Simulation summary

Pt6RhV [P4/mmm, No. 123] by DFT-r2SCAN -> V/N 14.8 Å3/atom
Ti2Ni2Sn [Cmmm] by DFT-r2SCAN -> density of states at the Fermi level with spin-orbit coupling 0.55 per eV per atom
F2OZr [Pca21, No. 29] by r2SCAN+rVV10 -> magnitude of the O quadrupole coupling constant 2.13 MHz, highest nuclear quadrupole resonance frequency of oxygen 0.631 MHz
CaH2S2 [P-3m1, No. 164] by r2SCAN+rVV10 -> magnitude of the H quadrupole coupling constant 0.152 MHz, highest nuclear quadrupole resonance frequency of hydrogen 0.114 MHz, V_zz(S) 16.3 ×10²¹ V/m², S quadrupolar asymmetry parameter η_Q 0.00, magnitude of the S quadrupole coupling constant 27.3 MHz, highest nuclear quadrupole resonance frequency of sulfur 13.7 MHz